Computed values

formula  system  method  remark  result
In-Ga-Zn oxide (amorphous, 2:1:3 metal atomic ratio)  O atom (neighbours Ga at 1.88 Å (which has 4 O), In at 2.18 Å (5 O), In at 2.25 Å (4 O), In at 2.34 Å (5 O); 2.6 Å from the defect) at an O vacancy (charge 0; the missing O was bonded to 3 In; nearest metals In at 1.9 Å, In at 2.0 Å, In at 2.6 Å, Ga at 2.7 Å and Ga at 3.2 Å)  LAK with a full core hole on r2SCAN geometries  such values missed their lab check; a learned potential made the glass  O K-edge NEXAFS onset shift referenced to the same atom without the defect -0.29 eV; O K-edge XAS centroid shift vs. the same atom in the defect-free structure -0.12 eV
In-Ga-Zn oxide (amorphous, 1:3:2 metal atomic ratio)  O atom (neighbours Ga at 1.85 Å (which has 4 O), Zn at 1.99 Å (4 O), In at 2.10 Å (5 O); 2.66 Å from the defect) at an O vacancy (charge 0; the missing O was bonded to 1 In, 1 Ga and 2 Zn; nearest metals Ga at 1.5 Å, Zn at 1.5 Å, Zn at 2.3 Å, In at 2.7 Å and Ga at 3.4 Å)  r2SCAN with a full core hole  such values missed their lab check; a learned potential made the glass  O K-edge NEXAFS onset shift referenced to the same atom without the defect 0.16 eV; O K-edge XAS centroid shift vs. the same atom in the defect-free structure -0.09 eV
low-density amorphous InGaZnO4 (4.75 g/cm³)  O atom (neighbours Ga at 1.88 Å (which has 4 O), In at 2.04 Å (4 O), In at 2.19 Å (4 O); 3.09 Å from the defect) at an O vacancy (charge +2; the missing O was bonded to 1 In, 1 Ga and 1 Zn; nearest metals In at 2.4 Å, Zn at 2.5 Å, Ga at 3.0 Å, Ga at 3.4 Å and Zn at 3.8 Å)  r2SCAN with a full core hole  such values missed their lab check; a learned potential made the glass; includes a lasting rearrangement of the glass  O K-edge NEXAFS onset shift referenced to the same atom without the defect -0.84 eV; O K-edge XAS centroid shift vs. the same atom in the defect-free structure 0.03 eV
In-Ga-Zn oxide (amorphous, 1:1:4 metal atomic ratio)  hydroxyl's O at interstitial H (charge +1)  r2SCAN with a full core hole  such values missed their lab check; a learned potential made the glass; most sites include a lasting rearrangement of the glass  O K-edge onset shift relative to the same atom without the defect, averaged over the 4 sites bonded to 1 Ga and 2 Zn 1.78 eV; O K-edge onset shift relative to the same atom without the defect, averaged over the 6 sites bonded to 1 In and 2 Zn 1.86 eV; shift of the O K-edge absorption onset relative to the same atom without the defect, mean over the 5 sites bonded to 3 Zn 1.76 eV; ⟨ΔE_centroid⟩ (O K-edge XAS, same atom with defect minus without, mean over 23 sites) 0.91 eV; minimum signed shift among 23 sites of the O K-edge NEXAFS centroid from that of the same atom in the defect-free cell 0.41 eV; shift in the center of gravity of the O K-edge absorption spectrum relative to the same atom in the defect-free structure, highest value among 23 sites 1.45 eV
am-In2O3  O atom (neighbours In at 2.15 Å (which has 5 O), In at 2.16 Å (5 O), In at 2.27 Å (4 O), In at 2.33 Å (6 O); 2.94 Å from the defect) at an O vacancy (charge 0; the missing O was bonded to 3 In; nearest metals In at 1.9 Å, In at 2.0 Å, In at 2.3 Å, In at 2.5 Å and In at 3.4 Å)  r2SCAN with a full core hole  such values missed their lab check; a learned potential made the glass; it may ionize in a larger cell; includes a lasting rearrangement of the glass  O K-edge NEXAFS onset shift referenced to the same atom without the defect 0.35 eV; O K-edge XAS centroid shift vs. the same atom in the defect-free structure -0.08 eV
non-crystalline In-Zn oxide of metal composition In:Zn = 1:1  O atom (neighbours Zn at 1.95 Å (which has 4 O), In at 2.07 Å (5 O), In at 2.13 Å (5 O); 3.56 Å from the defect) at an O vacancy (charge 0; the missing O was bonded to 1 In and 3 Zn; nearest metals In at 1.5 Å, Zn at 1.9 Å, Zn at 2.2 Å, Zn at 2.9 Å and Zn at 3.3 Å)  r2SCAN with a full core hole  such values missed their lab check; a learned potential made the glass  O K-edge NEXAFS onset shift referenced to the same atom without the defect -0.47 eV; O K-edge XAS centroid shift vs. the same atom in the defect-free structure -0.06 eV
amorphous In-Ga-Zn oxide (In:Ga:Zn = 1:4:1)  O atom (neighbours Ga at 1.91 Å (which has 5 O), Zn at 2.12 Å (4 O), In at 2.12 Å (5 O), In at 2.37 Å (6 O); 2.41 Å from the defect) at an O vacancy (charge +2; the missing O was bonded to 2 Ga and 1 Zn; nearest metals Ga at 1.9 Å, Zn at 2.1 Å, Ga at 2.6 Å, Ga at 3.4 Å and Ga at 3.4 Å)  r2SCAN with a full core hole  such values missed their lab check; a learned potential made the glass; includes a lasting rearrangement of the glass  O K-edge NEXAFS onset shift referenced to the same atom without the defect 0.33 eV; O K-edge XAS centroid shift vs. the same atom in the defect-free structure -0.04 eV
non-crystalline Ga-Zn oxide of metal composition Ga:Zn = 1:1  O atom (of those within 4 Å) whose 1s level changes most at an O vacancy (charge 0)  r2SCAN with a full core hole  such values missed their lab check; a learned potential made the glass; some sites include a lasting rearrangement of the glass  O K-edge XANES onset energy shift with respect to the same atom in the defect-free host, 32-site average -0.29 eV; defect-induced shift of the O K-edge XAS onset for the same atom (lowest of 32 sites) -0.78 eV; highest value over 32 sites of the oxygen K-edge X-ray absorption onset shift, referenced to the same atom without the defect 0.85 eV; standard deviation (1σ) of the O K-edge absorption onset shift over 32 sites 0.36 eV; O K-edge onset shift relative to the same atom without the defect, averaged over the 10 sites bonded to 2 Ga and 1 Zn -0.47 eV; O K-edge onset shift relative to the same atom without the defect, averaged over the 6 sites bonded to 2 Ga and 2 Zn -0.15 eV